GFN1-xTB (tight binding) predicts that SiGe (space group #156) (uniaxial [0001] strain of -0.75%) has a V/N of 23 Å³/atom.